First-principles data

stannite Ag2CdSnSe4, +4.5% equibiaxial strain in (110), other strain components zero by PBEsol → lowest Γ-point phonon frequency excluding acoustic modes (imaginary reported as negative) 35.04 1/cm
trigonal Zr2SSeTe2 (space group P3m1), +0.5% [11-20] uniaxial strain by rVV10 → lowest Γ-point phonon frequency excluding acoustic modes (imaginary reported as negative) 23.78 1/cm
trigonal Al3NAs2 (space group P3m1) by PET-OMat-S (machine-learned potential) → lowest Γ-point phonon frequency excluding acoustic modes (imaginary reported as negative) 44.89 1/cm
Ba2LaSbO6 (space group C2/m) by r2SCAN → lowest Γ-point phonon frequency excluding acoustic modes (imaginary reported as negative) 40.09 1/cm, average ε∞ 4.013, direction-averaged n(0) 2.003
tetragonal yttrium arsenate (space group I4_1/a), keeping the ScAsO4 lattice by LDA → lowest Γ-point phonon frequency excluding acoustic modes (imaginary reported as negative) 156.6 1/cm
Mg2Hg5S7 (space group R3m), +3% shear strain between [0001] and [1-100] by PET-OMAD-S (machine-learned potential) → lowest Γ-point phonon frequency excluding acoustic modes (imaginary reported as negative) 14.80 1/cm
BeCd2Te3 (space group Cmc21) by PBEsol → lowest Γ-point phonon frequency excluding acoustic modes (imaginary reported as negative) 34.41 1/cm, average κL at 300 K 4.749 W m⁻¹ K⁻¹, Tr(κL)/3 at 300 K with zero isotopic mass variance 4.846 W m⁻¹ K⁻¹
tetragonal MgCdHg2Se4 (space group I-42m), +1.6% [100] uniaxial strain, lateral dimensions fixed by PBEsol → lowest Γ-point phonon frequency excluding acoustic modes (imaginary reported as negative) 24.40 1/cm
tetragonal LaNiO2 (space group P4/mmm) by SevenNet-0 (machine-learned potential) → lowest Γ-point phonon frequency excluding acoustic modes (imaginary reported as negative) -136.0 1/cm
trigonal Sr2TeI2 (space group P-3m1) by PET-OMAD-S+D3(BJ) (machine-learned potential) → lowest Γ-point phonon frequency excluding acoustic modes (imaginary reported as negative) 48.96 1/cm
scheelite-type barium tungstate, (001) in-plane biaxial strain of -3% by r2SCAN → lowest Γ-point phonon frequency excluding acoustic modes (imaginary reported as negative) 56.56 1/cm, average ε∞ 3.315, direction-averaged n(0) 1.821, birefringence Δn (ne − no) 0.002 [measured: unstrained BaWO4 (tetragonal, I41/a): refractive index = 1.84 (at 1064 nm)]
monoclinic Ag2CdSiSeTe3 (space group Cm), (100) in-plane biaxial strain of -2.4% by PBEsol → lowest Γ-point phonon frequency excluding acoustic modes (imaginary reported as negative) 16.39 1/cm
hexagonal beryllium oxide (space group P6_3/m), at a pressure of 1.5 GPa by r2SCAN → lowest Γ-point phonon frequency excluding acoustic modes (imaginary reported as negative) 243.6 1/cm, average κL at 300 K 78.60 W m⁻¹ K⁻¹, in-plane (⊥ c) lattice thermal conductivity at 300 K 52.22 W m⁻¹ K⁻¹, κL,c(300 K) 131.3 W m⁻¹ K⁻¹, Tr(κL)/3 at 300 K with zero isotopic mass variance 78.80 W m⁻¹ K⁻¹ [measured: BeO (P63mc) at ambient pressure: thermal conductivity = 272 W/(m K) (300 K, 99.5% BeO); BeO (bromellite, P63mc) at ambient pressure: thermal conductivity = 370 W/(m K) (in the basal plane); BeO (wurtzite, P63mc) at ambient pressure: thermal conductivity = 260 W/(m K)]
hexagonal AgNiP (space group P-6m2) by r2SCAN → lowest Γ-point phonon frequency excluding acoustic modes (imaginary reported as negative) 100.2 1/cm
wurtzite gallium arsenide (space group P6_3mc), (11-20) in-plane biaxial strain of -3% by HSE06 → lowest Γ-point phonon frequency excluding acoustic modes (imaginary reported as negative) 53.35 1/cm
tetragonal Ti3Au (space group P4/mmm) by EAM (force field) (remark: doubtful: it relaxed to a cell whose proportions differ from the given one's by over 8%) → lowest Γ-point phonon frequency excluding acoustic modes (imaginary reported as negative) 79.36 1/cm
BaAg2SnS4 (space group I222) by HSE06 → lowest Γ-point phonon frequency excluding acoustic modes (imaginary reported as negative) 42.40 1/cm
orthorhombic HfZr2Rh6Ga3 (space group Immm) by PBEsol → lowest Γ-point phonon frequency excluding acoustic modes (imaginary reported as negative) 100.4 1/cm
NaHClBr (space group Cm), +1.5% biaxial strain in the (100) plane, other dimensions held by r2SCAN → lowest Γ-point phonon frequency excluding acoustic modes (imaginary reported as negative) 67.01 1/cm, average ε∞ 2.396, direction-averaged n(0) 1.548
monoclinic SnMoS4 (space group Pm) by r2SCAN+D3(BJ) → lowest Γ-point phonon frequency excluding acoustic modes (imaginary reported as negative) 45.64 1/cm
HfRhNiCu (space group Pmmm), +1.6% biaxial strain in the (001) plane, other dimensions held by PBEsol → lowest Γ-point phonon frequency excluding acoustic modes (imaginary reported as negative) 129.2 1/cm
monoclinic BaSr3Ag4Sb4 (space group C2/m) by PBEsol → lowest Γ-point phonon frequency excluding acoustic modes (imaginary reported as negative) 35.77 1/cm
orthorhombic HfIrCu (space group Cmcm) by HSE06 → lowest Γ-point phonon frequency excluding acoustic modes (imaginary reported as negative) 82.86 1/cm
tetragonal Al5P4Sb (space group I-4m2) by PET-OMat-S (machine-learned potential) → lowest Γ-point phonon frequency excluding acoustic modes (imaginary reported as negative) 65.33 1/cm, average κL at 300 K 26.35 W m⁻¹ K⁻¹, in-plane (⊥ c) lattice thermal conductivity at 300 K 33.58 W m⁻¹ K⁻¹, Tr(κL)/3 at 300 K with zero isotopic mass variance 26.50 W m⁻¹ K⁻¹